Calculated properties

1. cubic ZrN (Fm-3m), compressive loading in the [100] direction, uniaxial stress state: RPBE (remark: not checked against measurements; in r2SCAN an instability sets in before the peak) ideal compressive strength (first peak of the true stress) 313.9 GPa, engineering compressive strain at the peak stress 22.8 %